| crystal | space group | method | E_f [eV atom⁻¹] |
|---|---|---|---|
| In4Ga3BAl2Sb10 | C2 | GGA-PBEsol | 0.01 |